Computed values

crystal, functional, remark, bond dissociation enthalpy at 298 K [kJ/mol], Gibbs energy of reaction at 298 K and 1 bar [kJ/mol], Gibbs energy of reaction at 500 K and 1 bar [kJ/mol], Gibbs energy of reaction at 700 K and 1 bar [kJ/mol]
gas-phase reaction CaH2 → CaH + H, ωB97M-V//PBE0-D3(BJ), not checked against measurements, 264.6, 236, 217, 197